Calculations on a Si-for-N substitution in ordered Sc₀.₁₂₅Al₀.₈₇₅N [Cm] (an ordered alloy, on the 2a site with 4 Al neighbours at a mean 1.94 Å) with G0W0@r2SCAN + r2SCAN relaxation energies (remark: the host's gap may be too narrow; not converged with the cell's size; not checked against measurements) yield an acceptor ionization energy (0/1-) of 3.08 eV.

Calculations on a C-for-O substitution in bixbyite indium(III) oxide (charge -1, 1 unpaired electron, no free-carrier scattering, 1e20 defects/cm³) with PBEsol (partly with r2SCAN force constants) + T-matrix and Boltzmann transport (remark: the same calculation in r2SCAN missed its lab check on dopants that give free carriers; the defect's scattering is probably a little low; leaves out scattering by the defect's spin or reorientation; the change in the bonds probably reaches beyond the atoms calculated) yield a drop in κ_lat at room temperature of 11 % and a Δ(1/κ) at room temperature of 9.7 m K/kW.

With harmonic transition-state theory on rev-vdW-DF2, we obtain for SiH₄(ads) → SiH₃(ads) + H(ads) on acetylacetonate-covered Rh(111) (1.3 ligands/nm²) (1.57 nm² cell, acac: acetylacetonate) (remark: this method missed its lab check on clean surfaces' barriers; it may split as it lands; the path may rise further; only an estimate, as no saddle converged; further bonds break past the saddle) a log10 of the forward rate constant in s⁻¹ at 200 °C of 12.3, a log10 of the forward rate constant in s⁻¹ at 300 °C of 12.3 and a log10 of the forward rate constant in s⁻¹ at 400 °C of 12.3.

Calculations on the gas-phase reaction AlBr3 + HF → AlFBr2 + HBr with transition-state theory on PBE0-D3(BJ) (remark: not checked against measurements; the saddle lies below the separated products; the reactants first form a complex; the barrier from the reactants' complex may be much higher) yield a log10(k′/s⁻¹), with k′ the pseudo-first-order rate constant at 100 Pa co-reactant and 300 °C of 6.4 and a log10(k′/s⁻¹), with k′ the pseudo-first-order rate constant at 100 Pa co-reactant and 400 °C of 6.0.

Calculations on a free-standing (100) film of 6 cation layers cut from monoclinic (P21/c) ZrO2 (2×1 cell, bare) with HSE06 on r2SCAN+rVV10 geometries (remark: not checked against measurements; the k-mesh can miss a band edge) yield an electron affinity from the bulk CBM, averaged over both surfaces of 3.30 eV.

With r2SCAN+rVV10, we obtain for the reaction Si-C + HF → Si-F + H-C of one molecule with one Si-C bond in hydrogenated amorphous silicon carbide (SiC:H) with 42% H (modelled as Si40C44H60) (at one 1.89 Å bond picked as typical, with the attacked Si bonded to 4 C, and the leaving C to 2 H and 2 Si at angles of 105°, 107° and 115° to the bond) (remark: this method missed its lab check on reaction energies; the glass is a bond-switching model) a reaction free energy (25 °C, 1 bar of each gas) of 0.60 eV, a reaction free energy (400 °C, 1 bar of each gas) of 1.15 eV and a reaction free energy (900 °C, 1 bar of each gas) of 1.88 eV.

Calculations on the reactant complex of the gas-phase protolysis Al(CH3CH(CH3)O)(CH3)2 + N2H4 → Al(NH2NH)(CH3)2 + CH3CH(CH3)OH (singlet) with ωB97X-D3(BJ) yield a H-O bond distance (bond that forms during the reaction) of 2.12 angstrom and a H-O Mayer bond order (bond formed by the reaction) of 0.05.

With r²SCAN, we obtain for a pair made of a Ga-for-Si substitution and a N-for-O substitution in α-quartz silica [P3₂21] (charge 0, C1 symmetry, atom: the defect's N, with 1 Si and 1 Ga as neighbours) an Einstein wavenumber ν̃_E in the stiffest direction with the remaining atoms held fixed of 753 cm^-1, a second-highest vibrational wavenumber from the single-atom partial Hessian (all other atoms frozen) of 325 cm^-1 and a single-atom vibrational frequency in the softest direction with all other atoms frozen of 265 cm^-1.

Calculations on InP (F-43m) with Sn replacing 1.56% of the In atoms (3.1×10²⁰ cm⁻³) (periodic array of neutral dopants, at the undoped r2SCAN+rVV10 lattice, no spin-orbit coupling) with r²SCAN (remark: not checked against measurements; one dopant per cell can't show mixed charge states) yield a number of free electrons donated by each dopant atom of 1.

With LDA, we obtain for polar orthorhombic (Pca21) HfO2 with Te on 6.25% of the cation sites (stress-free, one quasi-random Hf30Te2O64 cell) (remark: not checked against measurements) a Hill bulk modulus, BH of 230 GPa and a GH of 115 GPa.

With HSE06//r2SCAN+rVV10, we obtain for a clean (010)-oriented α-MoO₃ slab (1.29 nm² cell) (remark: the slab may be too thin) a HOMO level of the slab's upper half relative to vacuum of -9.62 eV and a lowest unoccupied state in the upper half of the slab, referenced to the vacuum level of -6.35 eV.

Calculations on the reaction Ir(EtCp)(CO)2* → Ir(EtCp)(CO)* + CO* on Ir(111) with optB88-vdW//rev-vdW-DF2 (remark: this method puts whole depositions too far uphill) yield a ΔEr (each adsorbed species calculated separately) of -0.61 eV.